r2SCAN+rVV10 run on uranium antimonide (Pm-3m, No. 221) finished: mean vibrational wavenumber of the U sublattice = 80 cm⁻¹, mean vibrational wavenumber of the Sb sublattice = 114 cm⁻¹